Simulation summary

Calculations on Heusler GaNi2Sc (compare: mixture) with PBEsol against the same mixture yield an E(compound) − E(competing-phase mixture) in PBEsol of 18 meV per atom.
With PBEsol against the same mixture, we obtain for Na3InThO5 (Cm) (compare: mixture) an E(compound) − E(competing-phase mixture) in PBEsol of 62 meV per atom.
With PBEsol against the same mixture, we obtain for Os3TaSiB (P-62m) (compare: mixture) an E(compound) − E(competing-phase mixture) in PBEsol of 45 meV per atom.
Calculations on NiCeBa3O6 (R-3c) (compare: mixture) with PBEsol against the same mixture yield an E(compound) − E(competing-phase mixture) in PBEsol of 66 meV per atom.
Calculations on TcReB4 (Pmmn) (compare: mixture) with PBEsol against the same mixture yield an E(compound) − E(competing-phase mixture) in PBEsol of -3 meV per atom.
Calculations on LiTl2GaF6 (Fm-3m) (compare: mixture) with PBEsol against the same mixture yield an E(compound) − E(competing-phase mixture) in PBEsol of -1 meV per atom.
With PBEsol against the same mixture, we obtain for Be5K2C3N8 (Pmm2) (compare: mixture) an E(compound) − E(competing-phase mixture) in PBEsol of 6 meV per atom.
Calculations on Pt2Co5V (Amm2) (compare: mixture) with PBEsol against the same mixture yield an E(compound) − E(competing-phase mixture) in PBEsol of 19 meV per atom.